Simulation summary

With rev-vdW-DF2, we obtain for an ordered monolayer of the phosphonic acid C11H26NO3P (R-PO(OH)2 → RPO3H* + ½ H2, R = 11-aminoundecyl) on clean Al(111) single-crystal surface (coverage 3.63 molecules nm⁻², 1 per surface cell) a number of gauche bonds in the tails of 0 per cell, a mean number of bonds to the surface of 2 per molecule and a mean bond length from the molecule's O to the surface's Al of 1.94 Å.

With rev-vdW-DF2, we obtain for an ordered monolayer of the phosphonic acid C11H25O4P (R-PO(OH)2 → RPO3H* + ½ H2, R = 11-hydroxyundecyl) on bare Ir(111) (5.24 molecules per nm², 1 per cell) a number of gauche bonds in the tails of 0 per cell, a mean number of bonds to the surface of 2 per molecule and a mean bond length from the molecule's O to the surface's Ir of 2.17 Å.

Calculations on an ordered monolayer of the sulfonic acid C8H18O3S (R-SO3H → RSO3* + ½ H2, R = octyl) on clean Ta(110) single-crystal surface (coverage 5.21 molecules nm⁻², 2 per surface cell) with rev-vdW-DF2 yield a number of gauche bonds in the tails of 0 per cell, a mean number of bonds to the surface of 2.5 per molecule and a mean bond length from the molecule's O to the surface's Ta of 2.22 Å.

Calculations on an ordered monolayer of the phosphonic acid C11H25O4P (R-PO(OH)2 → RPO3H* + ½ H2, R = 11-hydroxyundecyl) on clean Pt(111) single-crystal surface (coverage 4.28 molecules nm⁻², 2 per surface cell) with rev-vdW-DF2 yield a number of gauche bonds in the tails of 0 per cell, a mean number of bonds to the surface of 2 per molecule and a mean bond length from the molecule's O to the surface's Pt of 2.17 Å.

With rev-vdW-DF2, we obtain for an ordered monolayer of the alcohol C18H38O (R-OH → RO* + ½ H2, R = octadecyl) on pristine NiAl(110) (coverage 3.46 molecules nm⁻², 2 per surface cell) a number of gauche bonds in the tails of 0 per cell, a mean number of bonds to the surface of 2.5 per molecule, a mean bond length from the molecule's O to the surface's Al of 1.96 Å and a bond length from the molecule's O to the surface's Ni of 2.22 Å.

Calculations on an ordered monolayer of the carboxylic acid C13H26O2 (R-COOH → RCOO* + ½ H2, R = dodecyl) on clean Ta-terminated θ-TaN(0001) (coverage 4.48 molecules nm⁻², 1 per surface cell) with rev-vdW-DF2 (remark: a carboxylate has bent over, and binds through its carbon too) yield a number of gauche bonds in the tails of 0 per cell, a mean number of bonds to the surface of 9 per molecule, a mean bond length from the molecule's O to the surface's Ta of 2.29 Å and a mean bond length from the molecule's C to the surface's Ta of 2.49 Å.

With rev-vdW-DF2, we obtain for an ordered monolayer of the phosphonic acid C10H6F17O3P (R-PO(OH)2 → RPO3H* + ½ H2, R = 1H,1H,2H,2H-perfluorodecyl) on clean Cu(110) single-crystal surface (coverage 2.79 molecules nm⁻², 1 per surface cell) a number of gauche bonds in the tails of 0 per cell, a mean number of bonds to the surface of 4 per molecule and a mean bond length from the molecule's O to the surface's Cu of 2.16 Å.

Calculations on an ordered monolayer of the carboxylic acid C5H10O2 (R-COOH → RCOO* + H*, R = butyl, H* on a surface anion) on clean rutile SnO<sub>2</sub>(110) (coverage 2.33 molecules nm⁻², 1 per surface cell) with rev-vdW-DF2 (remark: sensitive to the slab's thickness) yield a number of gauche bonds in the tails of 0 per cell, a mean number of bonds to the surface of 2 per molecule and a mean bond length from the molecule's O to the surface's Sn of 2.19 Å.

Calculations on an ordered monolayer of the phosphonic acid C18H39O3P (R-PO(OH)2 → RPO3H* + ½ H2, R = octadecyl) on uncovered β-Mo<sub>2</sub>N (001) surface (coverage 3.69 molecules nm⁻², 2 per surface cell) with rev-vdW-DF2 (remark: r2SCAN+rVV10's magnetism here may be an artefact; protons moved, so the layer isn't quite the equation's product) yield a number of gauche bonds in the tails of 0 per cell, a mean number of bonds to the surface of 3 per molecule and a mean bond length from the molecule's O to the surface's Mo of 2.17 Å.